formula	space group	method	volume [Å³ per atom]
AsH3 (hydrogen arsenide)	R3, No. 146	rev-vdW-DF2	17